Computed values

ωB97X-D3(BJ) run on gaseous CF3C≡CF, name: tetrafluoropropyne finished: shortest bond distance r(C–F) = 1.271 Å, longest C–F bond length = 1.341 Å, shortest C–C bond length = 1.190 Å, maximum carbon-carbon bond distance = 1.467 Å
ωB97X-D3(BJ) run on gaseous C2F5CH2OH, name: 2,2,3,3,3-pentafluoro-1-propanol finished: shortest bond distance r(C–F) = 1.332 Å, longest C–F bond length = 1.362 Å
ωB97X-D3(BJ) run on gaseous C6F12O⁺, doublet, cation of: perfluoro(2-methyl-3-pentanone) finished: shortest bond distance r(C–F) = 1.306 Å, longest C–F bond length = 1.337 Å, shortest C–C bond length = 1.579 Å, maximum carbon-carbon bond distance = 1.729 Å, distance between bonded carbon and oxygen atoms = 1.164 Å
ωB97X-D3(BJ) run on gaseous n-C3F7OCF=CF2⁺, doublet, cation of: perfluoro(propyl vinyl ether) finished: shortest bond distance r(C–F) = 1.275 Å, longest C–F bond length = 1.353 Å, shortest C–C bond length = 1.422 Å, maximum carbon-carbon bond distance = 1.566 Å, shortest bond distance r(C–O) = 1.281 Å, longest C–O bond length = 1.493 Å
ωB97X-D3(BJ) run on gaseous C2HF5, name: pentafluoroethane finished: shortest bond distance r(C–F) = 1.338 Å, longest C–F bond length = 1.349 Å, distance between bonded carbon and hydrogen atoms = 1.094 Å, internuclear separation R(C–C) = 1.539 Å
ωB97X-D3(BJ) run on gaseous n-C3F7⁺, singlet, cation of: heptafluoropropyl radical finished: shortest bond distance r(C–F) = 1.236 Å, longest C–F bond length = 1.330 Å, shortest C–C bond length = 1.569 Å, maximum carbon-carbon bond distance = 1.576 Å
ωB97X-D3(BJ) run on gaseous C3F6⁻, doublet, anion of: hexafluoropropene finished: shortest bond distance r(C–F) = 1.351 Å, longest C–F bond length = 1.406 Å, shortest C–C bond length = 1.444 Å, maximum carbon-carbon bond distance = 1.474 Å
ωB97X-D3(BJ) run on gaseous c-C5F10⁻, doublet, anion of: decafluorocyclopentane finished: shortest bond distance r(C–F) = 1.386 Å, longest C–F bond length = 1.396 Å, C–C bond length = 1.517 Å
ωB97X-D3(BJ) run on gaseous C3F6, name: hexafluoropropene finished: shortest bond distance r(C–F) = 1.311 Å, longest C–F bond length = 1.342 Å, shortest C–C bond length = 1.326 Å, maximum carbon-carbon bond distance = 1.503 Å
ωB97X-D3(BJ) run on gaseous CF3CH=CF2⁺, doublet, cation of: 1,1,3,3,3-pentafluoropropene finished: shortest bond distance r(C–F) = 1.259 Å, longest C–F bond length = 1.330 Å, shortest C–C bond length = 1.417 Å, maximum carbon-carbon bond distance = 1.532 Å, distance between bonded carbon and hydrogen atoms = 1.087 Å